Simulation summary

Calculations on an O atom (bonded to 3 Ga; to 3 Ga and 1 Zn without the defect; 2.09 Å from the defect) at an O vacancy (charge +2; the missing O was bonded to 3 Ga; nearest metals Ga at 1.8 Å, Ga at 2.4 Å, Ga at 2.6 Å, Ga at 2.9 Å and Ga at 3.3 Å) in amorphous gallium zinc oxide with an atomic Ga:Zn ratio of 5:1 with r2SCAN (remark: not checked against measurements; a learned potential made the glass; includes a lasting rearrangement of the glass; without the cell's charged background, about 0.2 eV higher per unit of positive charge; with the core hole its sign may differ) yield an initial-state O 1s binding-energy shift (relative to its element's mean in the defect-free film) of 0.28 eV and an initial-state O 1s binding-energy shift (relative to the same atom without the defect) of 0.40 eV.